Calculated properties

hexagonal gold aluminum silicide (Au2Al6Si) (P-62m); DFT (PBEsol); magnetic moment 0.00 μB/atom
rhombohedral lithium palladium fluoride (LiPdF2) (R-3m); DFT (r2SCAN); magnetic moment 0.00 μB/atom
orthorhombic silver zinc gallium telluride (AgZn2GaTe4) (Pmn21); r2SCAN+rVV10; magnetic moment 0.00 μB/atom
tetragonal radium palladium hydride (RaPdH2) (P4/mbm); DFT (r2SCAN); magnetic moment 0.00 μB/atom
tetragonal intermetallic MgIn2 (I4/mmm); DFT (r2SCAN); magnetic moment 0.00 μB/atom
Li4Mg2ON2 (P3m1); r2SCAN+rVV10; magnetic moment 0.00 μB/atom
monoclinic CsPO2S (P21/c); r2SCAN+rVV10; magnetic moment 0.00 μB/atom
tetragonal strontium rhodium germanide (Sr2RhGe) (P4/nmm); DFT (r2SCAN); magnetic moment 0.00 μB/atom
Ba2HgBi (Fm-3m); r2SCAN+rVV10; magnetic moment 0.00 μB/atom
trigonal Zr4BSe3 (P-3m1); DFT (r2SCAN); magnetic moment 0.00 μB/atom
RaV2N4 (I4/mmm); DFT (r2SCAN); magnetic moment 0.00 μB/atom
orthorhombic sodium orthophosphate (Pnma); r2SCAN+rVV10; magnetic moment 0.00 μB/atom
rhombohedral sodium strontium nitride (Na2Sr6N3) (R-3m); DFT (r2SCAN); magnetic moment 0.00 μB/atom
BaTlSn (P3m1); DFT (r2SCAN); magnetic moment 0.00 μB/atom
Na2CaO (P4/nmm); DFT (r2SCAN); magnetic moment 0.00 μB/atom
rhombohedral intermetallic CaEr2Hg6 (R-3m); DFT (r2SCAN) (remark: 4f moments left out); magnetic moment 0.00 μB/atom